| Compound | Case | Functional | Remark | Result |
|---|---|---|---|---|
| aminated monoclinic HfO2(001), with 3.8 bridging NH2 and 3.8 bridging OH per nm² | tricarbonyl(trimethylenemethane)ruthenium adsorbed, 1.06 nm² cell, gas at 10 Pa | transition-state theory on rev-vdW-DF2//r2SCAN+rVV10 | not checked against measurements; a lower, reacted state exists; the slab has a lower form | common logarithm of the fraction of sites occupied by the intact molecule at equilibrium at 250 °C, disregarding reactions -9.6 |
| amorphous MoO3 with 4.1 OH per nm² (a model of molybdenum's native oxide), carrying the product of O-H* + Ru(EtCp)(NC4H4) → O-Ru(EtCp)* + pyrrole | reaction Ru(EtCp)* + H2 → RuH(EtCp)* + H* (with that H on an atom that held the fragment), 1.46 nm² cell, gas at 10 Pa | transition-state theory on rev-vdW-DF2//r2SCAN+rVV10 | not checked against measurements; from a constrained structure, not a true saddle; one patch of a glass that a learned potential made; the precursor's own reaction is doubtful; with estimated vibrations | Ea(from adsorbed state, 250 °C) in the Arrhenius rate law 0.80 eV; log10 of the rate constant from the adsorbed state in s⁻¹ at 250 °C 3.3; log10 of the rate constant of the reverse reaction in s⁻¹ at 250 °C 7.0; log10(r_fwd / s⁻¹) per site at 250 °C, reverse reaction neglected -4.1 |
| bare Ru(0001) slab | tetrakis(dimethylamido)hafnium adsorbed on a full inhibitor layer of 1,3-diisopropylimidazol-2-ylidene (bound by IiPr → C9H15N2* + ½ H2; 1.9 per nm²), less one molecule per cell,, 1.57 nm² cell | transition-state theory on optB88-vdW//r2SCAN+rVV10 | not checked against measurements; it binds more strongly between the inhibitors; rates may be too high at low temperature; with estimated vibrations | Arrhenius parameter Ea of molecular desorption at 250 °C 1.20 eV; log10 k_des (k_des in s⁻¹) for desorption of the intact molecule at 150 °C 4.8; log10 k_des (k_des in s⁻¹) for desorption of the intact molecule at 250 °C 7.5; log10 k_des (k_des in s⁻¹) for desorption of the intact molecule at 350 °C 9.4 |
| TiN(111) capped with a complete NH layer in place of the next N layer | reaction N-H* + Ru(dmbd)(CO)3 → N-Ru(CO)3(dmbd·H)* (Ru(dmbd)(CO)3 = tricarbonyl(2,3-dimethylbutadiene)ruthenium), 0.93 nm² cell | optB88-vdW//r2SCAN+rVV10 | not checked against measurements; the path was followed in a higher electronic state | energy change from isolated reactants to adsorbed products, surface annealed 0.48 eV |
| bare W(110) slab | Mo(C6H6)2 adsorbed on a full inhibitor layer of butanethiol (bound by BuSH → C4H9S* + ½ H2; 6.1 per nm²), less one molecule per cell,, 1.48 nm² cell | transition-state theory on r2SCAN+rVV10 | not checked against measurements; a structure isn't fully relaxed; the reference layer relaxed to a lower form; with estimated vibrations | Arrhenius parameter Ea of molecular desorption at 250 °C 0.42 eV; log10 of the frequency factor for molecular desorption in s⁻¹ at 250 °C 16.4; log10 k_des (k_des in s⁻¹) for desorption of the intact molecule at 150 °C 11.5; log10 k_des (k_des in s⁻¹) for desorption of the intact molecule at 250 °C 12.4; log10 k_des (k_des in s⁻¹) for desorption of the intact molecule at 350 °C 13.1 |
| bare Cu(111) slab | reaction [C4H11O3Si]H* + Hf(NMe2)4 → [C4H11O3Si]Hf(NMe2)3* + HNMe2 (Hf(NMe2)4 = tetrakis(dimethylamido)hafnium) at a full inhibitor layer of butyltrihydroxysilane (bound by Si(nBu)(OH)3 → SiC4H11O3* + ½ H2; 5.4 per nm²), 1.48 nm² cell | rev-vdW-DF2//r2SCAN+rVV10 | not checked against measurements; from a constrained structure, not a true saddle; the reference layer relaxed to a lower form | apparent barrier (transition state vs. separated reactants) 4.42 eV; activation energy from the adsorbed state 4.88 eV |
| amorphous SiO2 surface with an OH density of 4.1 nm⁻² | trihydrido(trimethylamine)aluminium adsorbed on a full inhibitor layer of (dimethylamino)trimethylsilane (bound by SiMe3(NMe2) + H* → SiC3H9* + C2H7N; 2.8 per nm²), less one molecule per cell,, 1.45 nm² cell, gas at 10 Pa | transition-state theory on r2SCAN+rVV10 | not checked against measurements; one patch of a glass that a learned potential made; the slab has a lower form; with estimated vibrations | common logarithm of the fraction of sites occupied by the intact molecule at equilibrium at 250 °C, disregarding reactions -7.1 |
| Ru(0001) surface covered by disordered RuO2 with 3.8 OH/nm² (Ru native-oxide model) | bis(ethylcyclopentadienyl)ruthenium adsorbed on a full inhibitor layer of butanethiol (bound by BuSH + OH* → C4H9S* + H2O; 3.8 per nm²), 1.57 nm² cell, gas at 10 Pa | transition-state theory on optB88-vdW//r2SCAN+rVV10 | not checked against measurements; its electronic state is in doubt; one patch of a glass that a learned potential made; with estimated vibrations | common logarithm of the fraction of sites occupied by the intact molecule at equilibrium at 250 °C, disregarding reactions -6.5 |